Calculated properties

With LDA, we obtain for a neutral La-on-Y antisite (site 1 of 2) in La2Y3ScTe6 [P-1, no. 2] (36-atom simulation cell) a DOS within ~0.4 eV of EF of 0.654 states/eV per atom. With HISS, we obtain for a film with its surfaces parallel to the (110) planes of Y3Au2Zn (t ≈ 13 Å, outermost Au atoms replaced with Ag) an electron work function of 3.52 eV. Calculations on a (100)-oriented VWMoGe6 surface [Fmm2, no. 42] (4.6 Å thick film) with r2SCAN yield a surface energy per unit area of 1.58 J/m2. Calculations on vanadium incorporated on the Hf sublattice (next to 6 S) in a sheet of Hf2SnS5Se (1-in-6 replacement) with LDA yield a total spin magnetic moment of the cell of 1.001 Bohr magnetons and a largest on-site spin moment of 0.888 Bohr magnetons. With PBEsol, we obtain for the neutral H interstitial in Sn2Ge5C [Pm, no. 6] (32-atom simulation cell) a DOS within ~0.4 eV of EF of 0.211 states/eV per atom. Calculations on cubic Rb3Bi [Fm-3m, no. 225] with r2SCAN yield a formation energy of -0.47 eV/atom. With MS0, we obtain for a (110)-oriented V3Mo2Ru surface [P4/mmm, no. 123] (8.5 Å thick film) a DOS within ~0.2 eV of EF of 0.814 states/eV per atom. Calculations on Cd incorporated on the Sc sublattice (site 2 of 2) in YSc4In2N7 [C2/m, no. 12] (1-in-8 replacement) with HSE06 yield a calculated width of the largest electronic gap close to EF of 2.392 eV and a calculated energy gap between occupied and unoccupied states of 0.000 eV. Calculations on Ga incorporated on the Si sublattice (site 2 of 2) in LaThPt4Si4 [C2/m, no. 12] (1-in-12 replacement) with MS-PBEl yield a DOS within ~0.4 eV of EF of 0.492 states/eV per atom. With PBEsol, we obtain for the neutral Ga vacancy in CaIrGaAl [R3m, no. 160] (52-atom supercell, referenced to the pure elements) a ΔEf of 1.80 eV. Calculations on a (11-20)-oriented Hf2ZrNbN4 surface [P-6m2, no. 187] (6.2 Å thick film) with r2SCAN yield a surface energy per unit area of 2.42 J/m2. With r2SCAN, we obtain for the neutral Br vacancy in Zn2PBr [I-42d, no. 122] (32-atom supercell, referenced to the pure elements) a ΔEf of 4.01 eV.